Crystal, Space group, System, Functional, Remark, Result
(0 0 1)-oriented ZrZn2Ge2 surface, Cmcm, 3.8 Å thin film, hybrid DFT (HSE06), doubtful, average DOS within approximately ±0.2 eV of the Fermi level 0.367 states/eV per atom
GaPt8, I4/mmm, "Ir atom occupying a Pt lattice site (next to 2 Ga and 10 Pt), on 1 of 24 sublattice sites", r2SCAN+SOC, -, average DOS within approximately ±0.4 eV of the Fermi level 0.910 states/eV per atom
MgCd2Se2Te, P3m1, "(11-20) surface, 8.7 Å film", HSEsol, -, computed minimum direct band gap 2.388 eV
OsRuP4, P2/m, -, DFT (PBEsol), -, lowest Γ-point phonon frequency excluding acoustic modes (imaginary reported as negative) 174.3 1/cm